Relaxed structures from a DFT study of interstitial B at the Si core of the basal 90° Shockley partial in SiC (P63mc)

They can include metastable forms and reference structures, such as a clean host or a free molecule. Learned potentials proposed many of the starting structures, and made any amorphous part.

The host after the guest has left (448 C and 448 Si atoms), relaxed in r2SCAN:
896
Lattice="19.5527 -20.1928 -1.5565 17.7566 20.1928 1.5522 0 0 12.3107" pbc="T T T"
Si 8.977 -2.385 -0.181
C 8.893 -5.502 -0.064
C 26.63 -2.61 -0.053
C 17.561 -17.97 -0.025
Si 19.357 -17.345 -0.016
C 19.446 -15.451 -0.017
Si 15.926 -14.804 -0.023
Si 21.237 -14.823 -0.014
C 15.964 -12.912 -0.018
C 21.281 -12.92 -0.014
Si 14.2 -12.284 -0.023
Si 19.508 -12.289 -0.014
Si 24.852 -12.306 -0.018
C 14.204 -10.408 -0.019
C 19.522 -10.395 -0.01
C 24.868 -10.393 -0.012
Si 12.43 -9.793 -0.024
Si 17.743 -9.768 -0.012
Si 28.435 -9.761 -0.018
Si 23.088 -9.749 -0.008
C 12.415 -7.918 -0.022
C 17.725 -7.874 -0.006
C 23.086 -7.835 0.001
C 28.449 -7.833 -0.016
Si 8.886 -7.351 -0.04
Si 14.175 -7.284 -0.011
Si 19.495 -7.239 0
Si 24.871 -7.185 -0.001
Si 30.247 -7.223 -0.014
C 14.135 -5.406 -0.001
C 19.442 -5.349 0.012
C 24.852 -5.267 0.008
C 30.284 -5.319 -0.014
Si 10.648 -4.887 -0.016
Si 5.412 -4.81 -0.022
Si 15.88 -4.748 0.008
Si 21.208 -4.702 0.017
Si 32.101 -4.71 -0.015
Si 26.647 -4.586 -0.024
C 10.656 -3.055 -0.001
C 5.494 -2.924 -0.018
C 15.779 -2.856 0.024
C 21.085 -2.808 0.033
C 32.199 -2.811 -0.018
Si 13.993 -2.254 0.019
Si 3.794 -2.236 0.01
Si 19.265 -2.194 0.031
Si 30.427 -2.151 -0.028
Si 24.68 -2.088 0.047
C 13.788 -0.366 0.046
C 19.034 -0.311 0.046
C 35.99 -0.306 -0.002
Si 17.232 0.312 0.042
C 4.057 -0.344 0.071
Si 5.933 0.245 0.124
Si 11.993 0.229 0.082
Si 22.488 0.363 0.092
C 24.269 -0.235 0.175
Si 9.407 0.205 1.207
C 28.059 -0.223 1.324
C 8.075 -3.026 1.365
C 8.966 2.096 1.418
C 20.225 -17.98 1.525
Si 22.035 -17.361 1.532
C 22.115 -15.464 1.526
C 16.796 -15.439 1.515
Si 18.576 -14.811 1.52
Si 23.916 -14.849 1.521
C 13.319 -12.895 1.515
C 18.62 -12.914 1.523
C 23.952 -12.936 1.522
Si 16.853 -12.284 1.52
Si 22.177 -12.292 1.525
C 11.549 -10.412 1.514
C 16.86 -10.4 1.524
C 22.193 -10.39 1.53
C 27.541 -10.407 1.521
Si 9.774 -9.806 1.51
Si 15.085 -9.779 1.521
Si 20.41 -9.76 1.531
Si 25.763 -9.75 1.527
C 9.768 -7.941 1.505
C 15.067 -7.895 1.526
C 20.397 -7.859 1.538
C 25.767 -7.825 1.535
Si 11.533 -7.325 1.523
Si 16.828 -7.257 1.534
Si 22.174 -7.219 1.541
Si 27.553 -7.18 1.521
C 6.26 -5.453 1.514
C 11.513 -5.464 1.532
C 16.779 -5.371 1.546
C 27.561 -5.254 1.513
Si 8.033 -4.875 1.457
Si 13.247 -4.788 1.537
Si 23.904 -4.666 1.55
Si 29.389 -4.659 1.523
C 2.893 -2.869 1.54
C 29.451 -2.757 1.515
Si 6.376 -2.356 1.527
Si 11.4 -2.311 1.535
Si 33.118 -2.181 1.529
Si 27.653 -2.081 1.467
C 1.344 -0.316 1.546
C 33.312 -0.287 1.525
Si 35.134 0.332 1.533
Si 29.842 0.392 1.468
C 3.349 2.196 1.548
C 30.056 2.275 1.492
Si 5.178 2.798 1.544
Si 10.751 2.757 1.523
Si 31.832 2.881 1.511
Si 26.633 3.008 1.484
C 5.245 4.699 1.536
C 10.686 4.659 1.537
C 31.907 4.768 1.521
C 26.65 4.858 1.504
Si 7.054 5.309 1.511
Si 12.468 5.314 1.548
Si 23.133 5.424 1.549
Si 28.419 5.446 1.511
C 7.076 7.231 1.528
C 12.443 7.224 1.545
C 17.797 7.252 1.549
C 23.112 7.298 1.539
C 28.423 7.314 1.521
Si 10.654 7.852 1.541
Si 16.012 7.869 1.549
Si 21.337 7.895 1.544
Si 26.649 7.918 1.521
C 10.66 9.769 1.542
C 16.009 9.763 1.546
C 21.328 9.772 1.541
C 26.645 9.779 1.524
Si 14.232 10.398 1.545
Si 19.558 10.399 1.544
Si 24.868 10.387 1.532
C 14.256 12.304 1.545
C 19.574 12.289 1.543
C 24.869 12.254 1.531
Si 16.045 12.927 1.545
Si 21.35 12.902 1.54
C 16.102 14.822 1.547
C 21.393 14.783 1.541
Si 17.897 15.45 1.547
C 22.129 -5.323 1.552
Si 18.533 -4.724 1.554
C 13.172 -2.897 1.556
C 18.418 -2.83 1.571
C 23.788 -2.772 1.563
Si 16.614 -2.215 1.568
Si 21.939 -2.165 1.574
C 11.157 -0.421 1.602
C 16.392 -0.33 1.592
C 21.649 -0.287 1.61
Si 3.151 0.304 1.565
Si 14.57 0.284 1.605
Si 19.869 0.332 1.589
C 14.38 2.177 1.566
C 19.71 2.225 1.572
C 24.88 2.404 1.554
Si 16.15 2.821 1.567
Si 21.45 2.875 1.574
C 16.065 4.712 1.556
C 21.386 4.759 1.556
Si 17.835 5.357 1.557
C 18.007 17.347 1.554
Si 16.256 17.991 1.55
Si 25.012 0.55 1.726
C 6.747 -0.52 1.76
C 8.279 -0.526 2.476
Si 27.13 0.545 2.728
Si 8.812 -2.356 2.909
Si 8.886 -7.338 3.04
C 8.882 -5.478 3.019
Si 26.624 -4.614 3.039
C 26.563 -2.683 2.986
C 27.491 2.359 3.006
Si 7.939 2.72 2.975
Si 29.252 2.942 3.035
C 7.951 4.643 3.029
C 29.283 4.815 3.049
C 17.568 -17.966 3.05
Si 19.36 -17.341 3.06
C 19.447 -15.448 3.06
Si 15.944 -14.785 3.055
Si 21.237 -14.821 3.063
C 15.975 -12.9 3.059
C 21.281 -12.918 3.064
Si 14.206 -12.28 3.054
Si 19.509 -12.287 3.064
Si 24.854 -12.308 3.059
C 14.207 -10.407 3.058
C 19.521 -10.395 3.068
C 24.869 -10.395 3.066
Si 12.433 -9.797 3.054
Si 17.743 -9.767 3.066
Si 23.086 -9.752 3.07
Si 28.434 -9.758 3.061
C 12.421 -7.928 3.056
C 17.725 -7.874 3.073
C 23.081 -7.841 3.078
C 28.445 -7.826 3.063
Si 14.177 -7.285 3.064
Si 19.495 -7.239 3.079
Si 24.863 -7.193 3.077
Si 30.24 -7.208 3.07
C 14.138 -5.407 3.072
C 19.444 -5.348 3.091
C 24.836 -5.281 3.084
C 30.266 -5.29 3.076
Si 5.413 -4.815 3.063
Si 10.622 -4.831 3.052
Si 15.88 -4.747 3.085
Si 21.21 -4.702 3.098
Si 32.086 -4.693 3.067
C 5.5 -2.938 3.073
C 10.579 -2.936 3.064
C 15.775 -2.853 3.102
C 21.095 -2.807 3.12
C 32.163 -2.787 3.07
Si 3.789 -2.246 3.079
Si 13.983 -2.248 3.102
Si 19.272 -2.194 3.114
Si 24.642 -2.108 3.093
Si 30.372 -2.109 3.072
C 3.973 -0.347 3.108
C 19.052 -0.31 3.135
C 36.005 -0.305 3.065
C 30.605 -0.217 3.074
Si 5.766 0.242 3.147
Si 0.503 0.321 3.087
Si 17.248 0.312 3.125
Si 32.468 0.366 3.065
C 6.066 2.133 3.068
C 11.66 2.119 3.096
C 17.066 2.205 3.107
C 22.331 2.253 3.116
C 32.683 2.25 3.052
Si 13.451 2.781 3.104
Si 18.819 2.845 3.11
Si 24.048 2.946 3.111
Si 34.467 2.863 3.062
C 13.375 4.68 3.091
C 18.736 4.732 3.098
C 24.018 4.814 3.092
Si 9.756 5.279 3.07
Si 15.155 5.334 3.094
Si 20.495 5.378 3.095
Si 31.055 5.418 3.061
Si 25.773 5.453 3.055
C 9.757 7.207 3.078
C 15.122 7.237 3.088
C 20.46 7.267 3.085
C 25.765 7.318 3.06
Si 7.977 7.864 3.071
Si 13.333 7.857 3.086
Si 18.681 7.88 3.087
Si 23.99 7.911 3.074
Si 29.308 7.916 3.062
C 13.335 9.762 3.084
C 18.673 9.767 3.083
C 23.984 9.776 3.073
Si 11.557 10.412 3.083
Si 16.9 10.398 3.084
Si 22.211 10.395 3.078
C 11.577 12.331 3.086
C 16.923 12.296 3.083
C 22.22 12.274 3.078
Si 13.373 12.944 3.085
Si 18.703 12.919 3.082
Si 23.993 12.872 3.07
C 13.422 14.845 3.087
C 18.759 14.809 3.084
Si 20.543 15.429 3.083
Si 15.229 15.465 3.086
C 15.332 17.365 3.089
Si 18.915 17.98 3.092
C 13.7 -0.366 3.159
C 24.211 -0.256 3.194
Si 11.821 0.219 3.199
Si 22.468 0.357 3.154
Si 8.341 0.214 4.298
C 26.881 -0.233 4.44
C 8.061 -3.005 4.499
C 8.793 2.082 4.507
C 20.224 -17.978 4.601
Si 22.032 -17.358 4.608
C 22.114 -15.462 4.602
C 16.803 -15.435 4.595
Si 18.581 -14.809 4.601
Si 23.916 -14.847 4.597
C 13.324 -12.885 4.593
C 18.622 -12.913 4.603
C 23.952 -12.935 4.598
Si 16.855 -12.283 4.601
Si 22.177 -12.292 4.603
C 11.55 -10.412 4.592
C 16.86 -10.399 4.605
C 22.193 -10.391 4.609
C 27.54 -10.406 4.598
Si 9.775 -9.806 4.585
Si 15.085 -9.777 4.6
Si 20.411 -9.759 4.609
Si 25.762 -9.749 4.606
C 9.769 -7.943 4.578
C 15.066 -7.893 4.605
C 20.398 -7.857 4.617
C 25.765 -7.825 4.613
Si 11.532 -7.322 4.586
Si 16.828 -7.257 4.613
Si 22.176 -7.218 4.62
Si 27.549 -7.175 4.602
C 6.261 -5.459 4.596
C 11.512 -5.458 4.585
C 16.778 -5.371 4.623
C 22.134 -5.32 4.633
C 27.542 -5.241 4.597
Si 8.024 -4.866 4.556
Si 13.253 -4.799 4.612
Si 18.534 -4.725 4.632
Si 23.913 -4.661 4.637
Si 29.347 -4.607 4.603
C 2.896 -2.863 4.619
C 13.186 -2.919 4.628
C 18.42 -2.832 4.65
C 29.344 -2.634 4.601
Si 11.419 -2.364 4.635
Si 6.38 -2.297 4.61
Si 16.617 -2.217 4.644
Si 33.134 -2.178 4.596
Si 27.385 -2.063 4.556
C 1.359 -0.316 4.636
C 33.358 -0.286 4.578
Si 35.156 0.335 4.596
C 3.363 2.191 4.632
C 14.395 2.179 4.639
C 24.951 2.291 4.627
C 30.134 2.393 4.583
Si 10.681 2.684 4.607
Si 5.198 2.784 4.628
Si 16.158 2.824 4.643
Si 31.885 2.934 4.593
Si 26.658 2.984 4.562
C 10.652 4.619 4.617
C 5.252 4.69 4.616
C 16.069 4.714 4.634
C 21.388 4.755 4.635
C 26.654 4.842 4.582
C 31.935 4.806 4.601
Si 7.061 5.296 4.59
Si 12.45 5.294 4.625
Si 17.836 5.358 4.634
Si 23.136 5.42 4.625
Si 28.42 5.448 4.59
C 7.079 7.224 4.606
C 12.434 7.214 4.623
C 17.798 7.252 4.627
C 23.112 7.295 4.616
C 28.423 7.316 4.599
Si 10.651 7.853 4.618
Si 16.013 7.869 4.626
Si 21.337 7.894 4.622
Si 26.649 7.919 4.598
C 10.658 9.77 4.619
C 16.009 9.763 4.622
C 21.328 9.771 4.618
C 26.644 9.778 4.601
Si 14.233 10.4 4.621
Si 19.558 10.398 4.621
Si 24.87 10.39 4.609
C 14.258 12.305 4.62
C 19.575 12.288 4.62
C 24.87 12.259 4.608
Si 16.046 12.928 4.621
Si 21.349 12.901 4.618
C 16.104 14.822 4.621
C 21.393 14.781 4.619
Si 17.898 15.451 4.623
C 18.011 17.349 4.629
Si 16.261 17.993 4.625
C 23.82 -2.757 4.667
Si 21.959 -2.166 4.665
C 6.594 -0.401 4.689
C 16.406 -0.331 4.657
C 21.698 -0.287 4.713
Si 3.178 0.3 4.665
Si 14.596 0.286 4.662
Si 19.893 0.331 4.683
Si 25.116 0.394 4.686
Si 29.964 0.541 4.7
C 19.717 2.223 4.654
Si 21.458 2.87 4.653
C 11.027 -0.534 4.846
C 9.485 -0.553 5.519
Si 27.884 0.578 5.764
Si 8.977 -2.385 5.975
C 17.575 -17.968 6.134
Si 19.365 -17.342 6.142
C 19.45 -15.449 6.141
Si 15.934 -14.799 6.132
Si 21.239 -14.822 6.143
C 15.968 -12.909 6.137
C 21.282 -12.919 6.143
Si 14.204 -12.278 6.134
Si 19.51 -12.287 6.143
Si 24.852 -12.306 6.137
C 14.205 -10.404 6.138
C 19.522 -10.394 6.147
C 24.868 -10.393 6.144
Si 12.43 -9.791 6.132
Si 17.743 -9.767 6.146
Si 23.087 -9.751 6.149
Si 28.435 -9.759 6.138
C 12.415 -7.917 6.133
C 28.447 -7.827 6.139
Si 8.886 -7.351 6.115
Si 14.175 -7.284 6.145
Si 30.242 -7.21 6.132
C 8.893 -5.502 6.092
C 30.274 -5.294 6.124
Si 10.648 -4.886 6.139
Si 5.412 -4.809 6.133
Si 32.099 -4.704 6.134
C 5.494 -2.923 6.137
C 32.198 -2.809 6.128
Si 30.43 -2.116 6.124
C 30.837 -0.253 6.138
C 36.003 -0.304 6.141
Si 32.577 0.355 6.137
C 32.708 2.251 6.133
C 27.523 2.385 6.079
Si 7.95 2.724 6.094
Si 34.482 2.868 6.145
Si 29.275 2.998 6.118
C 7.955 4.646 6.129
C 29.296 4.851 6.137
Si 9.757 5.282 6.15
Si 31.066 5.434 6.139
Si 25.778 5.453 6.126
C 25.766 7.318 6.135
Si 7.977 7.865 6.148
Si 23.992 7.912 6.148
Si 29.309 7.918 6.141
C 23.984 9.777 6.149
Si 23.994 12.869 6.149
C 17.725 -7.873 6.152
C 23.083 -7.839 6.157
Si 19.496 -7.239 6.157
Si 24.865 -7.191 6.157
C 14.135 -5.407 6.155
C 19.445 -5.349 6.169
C 24.843 -5.278 6.17
Si 15.88 -4.749 6.164
Si 21.211 -4.701 6.176
Si 26.635 -4.613 6.154
C 10.656 -3.055 6.154
C 15.778 -2.858 6.18
C 21.097 -2.808 6.2
C 26.59 -2.683 6.16
Si 13.992 -2.255 6.175
Si 3.794 -2.236 6.165
Si 19.273 -2.197 6.192
Si 24.706 -2.108 6.223
C 13.786 -0.367 6.202
C 4.055 -0.343 6.225
C 19.051 -0.313 6.213
Si 11.992 0.228 6.238
Si 0.495 0.323 6.161
Si 17.24 0.311 6.204
Si 22.579 0.367 6.241
C 6.096 2.142 6.184
C 11.687 2.12 6.152
C 17.065 2.204 6.187
C 22.358 2.251 6.188
Si 13.463 2.793 6.167
Si 18.821 2.844 6.188
Si 24.077 2.924 6.168
C 13.38 4.687 6.166
C 18.736 4.731 6.175
C 24.029 4.8 6.151
Si 15.157 5.338 6.169
Si 20.495 5.377 6.171
C 9.757 7.21 6.155
C 15.123 7.239 6.164
C 20.46 7.266 6.162
Si 13.333 7.857 6.16
Si 18.681 7.88 6.164
C 13.335 9.761 6.158
C 18.673 9.766 6.161
Si 11.557 10.411 6.157
Si 16.9 10.398 6.161
Si 22.212 10.395 6.156
C 11.579 12.328 6.157
C 16.924 12.296 6.159
C 22.22 12.274 6.155
Si 13.375 12.944 6.157
Si 18.704 12.919 6.159
C 13.426 14.843 6.154
C 18.76 14.809 6.161
Si 20.544 15.432 6.161
Si 15.232 15.463 6.159
C 15.342 17.361 6.159
Si 18.919 17.981 6.171
C 24.451 -0.225 6.311
Si 5.932 0.245 6.279
C 28.193 -0.22 7.438
Si 9.406 0.205 7.363
C 8.075 -3.026 7.521
Si 8.033 -4.875 7.612
Si 27.696 -2.068 7.612
Si 29.967 0.381 7.632
C 8.965 2.096 7.573
C 30.081 2.282 7.648
Si 26.662 3.001 7.633
C 20.228 -17.98 7.685
Si 22.036 -17.361 7.69
C 22.116 -15.464 7.683
C 16.795 -15.442 7.672
Si 18.576 -14.812 7.678
Si 23.917 -14.848 7.678
C 13.32 -12.896 7.669
C 18.619 -12.915 7.68
C 23.952 -12.936 7.678
Si 16.851 -12.288 7.678
Si 22.177 -12.292 7.682
C 11.55 -10.411 7.67
C 16.86 -10.403 7.682
C 22.194 -10.39 7.687
C 27.541 -10.407 7.676
Si 9.774 -9.805 7.666
Si 15.085 -9.779 7.679
Si 20.412 -9.758 7.688
Si 25.764 -9.749 7.684
C 9.768 -7.941 7.66
C 15.067 -7.895 7.683
C 20.4 -7.857 7.695
C 25.77 -7.824 7.692
Si 11.533 -7.325 7.678
Si 16.828 -7.257 7.691
Si 22.178 -7.216 7.698
Si 27.556 -7.18 7.684
C 6.26 -5.453 7.67
C 11.513 -5.464 7.687
C 16.779 -5.372 7.701
C 22.136 -5.319 7.711
C 27.57 -5.254 7.682
Si 13.246 -4.788 7.693
Si 18.533 -4.725 7.71
Si 23.914 -4.656 7.716
Si 29.402 -4.663 7.677
C 2.893 -2.869 7.695
C 13.171 -2.897 7.711
C 18.418 -2.832 7.727
C 23.817 -2.755 7.749
C 29.481 -2.766 7.668
Si 6.375 -2.356 7.683
Si 11.399 -2.311 7.69
Si 16.614 -2.217 7.723
Si 21.966 -2.167 7.741
Si 33.147 -2.185 7.672
C 1.344 -0.316 7.702
C 16.392 -0.332 7.746
C 33.393 -0.292 7.682
Si 3.151 0.304 7.721
Si 19.913 0.332 7.743
Si 35.176 0.331 7.69
C 3.349 2.196 7.704
C 14.38 2.177 7.721
C 19.726 2.223 7.725
C 24.924 2.373 7.725
Si 5.178 2.799 7.7
Si 10.75 2.757 7.679
Si 16.151 2.822 7.721
Si 21.468 2.869 7.725
Si 31.854 2.888 7.667
C 5.245 4.7 7.692
C 10.685 4.659 7.692
C 16.065 4.712 7.711
C 21.392 4.754 7.708
C 31.917 4.774 7.676
C 26.659 4.856 7.655
Si 7.054 5.309 7.666
Si 12.467 5.314 7.703
Si 17.834 5.357 7.711
Si 23.14 5.415 7.692
Si 28.422 5.458 7.673
C 7.076 7.232 7.683
C 12.442 7.225 7.701
C 17.797 7.252 7.704
C 23.115 7.292 7.687
C 28.424 7.323 7.681
Si 10.653 7.852 7.695
Si 16.012 7.869 7.704
Si 21.339 7.893 7.697
Si 26.649 7.921 7.675
C 10.659 9.77 7.695
C 16.009 9.763 7.7
C 21.329 9.77 7.695
C 26.645 9.781 7.678
Si 14.232 10.398 7.698
Si 19.559 10.399 7.698
Si 24.869 10.388 7.687
C 14.258 12.304 7.695
C 19.575 12.289 7.698
C 24.869 12.255 7.686
Si 16.046 12.926 7.697
Si 21.35 12.902 7.695
C 16.104 14.82 7.697
C 21.394 14.783 7.696
Si 17.898 15.449 7.7
C 18.012 17.346 7.705
Si 16.264 17.992 7.699
C 11.155 -0.421 7.758
C 21.735 -0.285 7.766
Si 14.57 0.284 7.76
C 6.746 -0.52 7.916
Si 25.157 0.53 7.936
C 8.278 -0.526 8.631
Si 27.339 0.537 8.905
Si 8.811 -2.356 9.065
Si 7.939 2.72 9.131
C 17.563 -17.971 9.21
Si 19.357 -17.344 9.218
C 19.445 -15.451 9.217
Si 15.927 -14.805 9.209
Si 21.235 -14.822 9.219
C 15.965 -12.914 9.214
C 21.279 -12.919 9.22
Si 14.202 -12.286 9.211
Si 19.507 -12.289 9.22
Si 24.855 -12.308 9.215
C 14.206 -10.411 9.215
C 19.522 -10.395 9.224
C 24.87 -10.394 9.222
Si 12.433 -9.797 9.211
Si 17.743 -9.769 9.223
Si 28.436 -9.761 9.217
Si 23.09 -9.749 9.226
C 12.421 -7.928 9.212
C 17.725 -7.875 9.229
C 23.088 -7.833 9.234
C 28.45 -7.833 9.22
Si 8.886 -7.338 9.196
Si 14.177 -7.286 9.22
Si 19.496 -7.239 9.235
Si 24.873 -7.182 9.233
Si 30.249 -7.225 9.218
C 8.882 -5.478 9.175
C 14.137 -5.408 9.228
C 19.445 -5.348 9.246
C 24.857 -5.261 9.244
C 30.29 -5.322 9.217
Si 5.413 -4.815 9.219
Si 10.622 -4.831 9.208
Si 15.878 -4.747 9.24
Si 32.108 -4.714 9.216
Si 26.655 -4.583 9.212
C 5.499 -2.938 9.229
C 10.578 -2.936 9.219
C 32.215 -2.816 9.212
C 26.649 -2.603 9.184
Si 3.788 -2.246 9.235
Si 30.447 -2.155 9.203
C 30.746 -0.269 9.181
C 36.016 -0.307 9.234
Si 0.509 0.32 9.249
Si 32.533 0.347 9.204
C 6.065 2.133 9.224
C 32.688 2.239 9.209
C 27.497 2.385 9.159
Si 29.251 2.944 9.187
Si 34.47 2.861 9.221
C 7.951 4.643 9.184
C 13.375 4.68 9.245
C 18.738 4.732 9.249
C 24.019 4.823 9.236
C 29.289 4.816 9.205
Si 9.756 5.279 9.225
Si 15.155 5.334 9.249
Si 20.496 5.378 9.245
Si 31.055 5.416 9.214
Si 25.775 5.457 9.202
C 9.757 7.207 9.233
C 15.122 7.237 9.243
C 20.461 7.267 9.238
C 25.766 7.321 9.212
Si 7.977 7.864 9.226
Si 13.333 7.857 9.241
Si 18.682 7.88 9.241
Si 23.99 7.912 9.225
Si 29.309 7.919 9.219
C 13.335 9.762 9.238
C 18.673 9.767 9.238
C 23.983 9.777 9.226
Si 11.557 10.411 9.233
Si 16.9 10.398 9.238
Si 22.211 10.396 9.233
C 11.579 12.33 9.23
C 16.923 12.296 9.237
C 22.219 12.275 9.233
Si 13.376 12.94 9.233
Si 18.703 12.919 9.237
Si 23.993 12.872 9.225
C 13.429 14.838 9.231
C 18.759 14.808 9.238
Si 20.543 15.429 9.238
Si 15.236 15.46 9.236
C 15.351 17.356 9.237
Si 18.916 17.98 9.246
Si 21.211 -4.7 9.252
C 15.773 -2.854 9.256
C 21.096 -2.806 9.272
Si 13.982 -2.248 9.256
Si 19.274 -2.196 9.266
Si 24.701 -2.082 9.286
C 13.698 -0.367 9.313
C 3.971 -0.348 9.265
C 19.064 -0.311 9.275
Si 5.765 0.242 9.303
Si 17.253 0.312 9.271
Si 22.535 0.364 9.333
C 11.66 2.119 9.251
C 17.07 2.205 9.259
C 22.343 2.254 9.271
Si 13.451 2.782 9.258
Si 18.823 2.845 9.26
Si 24.051 2.96 9.258
C 24.333 -0.225 9.424
Si 11.82 0.219 9.354
C 28.096 -0.2 10.516
Si 8.34 0.214 10.453
C 16.79 -15.444 10.749
C 13.318 -12.9 10.747
C 11.55 -10.414 10.747
Si 9.774 -9.808 10.741
C 9.769 -7.944 10.733
Si 11.532 -7.323 10.742
C 11.511 -5.458 10.74
Si 8.024 -4.866 10.711
C 8.061 -3.005 10.655
C 29.471 -2.763 10.743
Si 27.68 -2.056 10.693
Si 29.884 0.384 10.679
C 8.794 2.082 10.663
C 30.062 2.272 10.725
Si 31.836 2.879 10.744
Si 26.643 3.007 10.716
C 26.652 4.858 10.735
Si 7.061 5.296 10.746
Si 28.421 5.446 10.744
C 20.22 -17.98 10.758
Si 22.03 -17.359 10.764
C 22.113 -15.463 10.757
Si 18.572 -14.814 10.755
Si 23.915 -14.847 10.752
C 18.617 -12.916 10.758
C 23.952 -12.935 10.753
Si 16.849 -12.29 10.755
Si 22.177 -12.292 10.758
C 16.859 -10.403 10.759
C 22.194 -10.389 10.763
C 27.541 -10.409 10.754
Si 15.084 -9.78 10.755
Si 20.412 -9.758 10.764
Si 25.764 -9.749 10.761
C 15.066 -7.894 10.76
C 20.4 -7.856 10.772
C 25.77 -7.823 10.768
Si 16.828 -7.257 10.768
Si 22.179 -7.215 10.775
Si 27.555 -7.177 10.758
C 6.261 -5.46 10.751
C 16.777 -5.371 10.778
C 22.137 -5.317 10.786
C 27.566 -5.241 10.752
Si 13.252 -4.799 10.767
Si 18.532 -4.724 10.786
Si 23.916 -4.653 10.789
Si 29.398 -4.664 10.754
C 2.895 -2.864 10.776
C 13.186 -2.918 10.783
C 18.416 -2.832 10.8
C 23.82 -2.755 10.815
Si 11.419 -2.364 10.79
Si 6.379 -2.297 10.765
Si 16.615 -2.216 10.796
Si 21.957 -2.164 10.814
Si 33.142 -2.188 10.755
C 6.594 -0.401 10.845
C 1.358 -0.317 10.799
C 16.405 -0.331 10.805
C 21.683 -0.285 10.849
C 33.352 -0.294 10.753
Si 3.178 0.299 10.824
Si 14.595 0.286 10.813
Si 19.885 0.333 10.824
Si 35.152 0.33 10.764
C 3.364 2.19 10.789
C 14.396 2.18 10.793
C 19.712 2.225 10.803
C 24.903 2.383 10.804
Si 10.681 2.684 10.762
Si 5.199 2.784 10.784
Si 16.159 2.825 10.795
Si 21.452 2.874 10.803
C 10.653 4.619 10.772
C 5.252 4.689 10.772
C 16.07 4.714 10.787
C 21.386 4.759 10.786
C 31.909 4.766 10.753
Si 12.45 5.294 10.78
Si 17.837 5.358 10.787
Si 23.131 5.432 10.772
C 7.079 7.224 10.761
C 12.435 7.213 10.778
C 17.799 7.253 10.781
C 23.11 7.303 10.766
C 28.424 7.315 10.755
Si 10.652 7.852 10.772
Si 16.014 7.869 10.781
Si 21.336 7.897 10.775
Si 26.65 7.918 10.752
C 10.66 9.769 10.773
C 16.009 9.763 10.777
C 21.327 9.773 10.773
C 26.645 9.778 10.756
Si 14.233 10.399 10.776
Si 19.557 10.4 10.776
Si 24.869 10.389 10.764
C 14.258 12.304 10.774
C 19.573 12.289 10.776
C 24.87 12.259 10.763
Si 16.046 12.926 10.776
Si 21.348 12.901 10.773
C 16.105 14.82 10.776
C 21.392 14.782 10.775
Si 17.899 15.45 10.779
C 18.014 17.347 10.785
Si 16.266 17.99 10.781
C 11.027 -0.534 11.001
Si 25.09 0.535 11.023
C 9.485 -0.553 11.674
Si 27.287 0.531 12.022
C 27.479 2.379 12.243
Si 7.951 2.724 12.25
C 30.684 -0.262 12.252
Si 0.488 0.322 12.323
Si 32.49 0.349 12.278
C 6.097 2.142 12.34
C 11.688 2.121 12.307
C 17.061 2.205 12.34
C 32.675 2.237 12.285
C 22.327 2.258 12.347
Si 13.464 2.793 12.322
Si 18.816 2.845 12.341
Si 29.238 2.938 12.265
Si 34.46 2.858 12.297
Si 24.028 2.977 12.332
C 7.955 4.646 12.284
C 13.38 4.687 12.321
C 18.735 4.733 12.329
C 24.01 4.836 12.312
C 29.283 4.811 12.282
Si 9.757 5.282 12.305
Si 15.159 5.337 12.323
Si 20.494 5.38 12.325
Si 31.05 5.412 12.292
Si 25.77 5.46 12.282
C 9.758 7.21 12.31
C 15.124 7.238 12.32
C 20.461 7.268 12.317
C 25.765 7.322 12.291
Si 7.978 7.864 12.303
Si 13.335 7.856 12.316
Si 18.681 7.88 12.32
Si 23.989 7.913 12.305
Si 29.308 7.915 12.296
C 13.337 9.76 12.314
C 18.672 9.767 12.316
C 23.983 9.777 12.305
Si 11.559 10.407 12.313
Si 16.899 10.398 12.317
Si 22.211 10.395 12.311
C 11.582 12.321 12.314
C 16.922 12.297 12.316
C 22.219 12.274 12.311
Si 13.376 12.938 12.315
Si 18.703 12.92 12.316
Si 23.994 12.868 12.305
C 13.431 14.836 12.315
C 18.758 14.81 12.318
Si 20.543 15.432 12.317
Si 15.235 15.46 12.316
C 15.347 17.358 12.318
Si 18.917 17.98 12.329
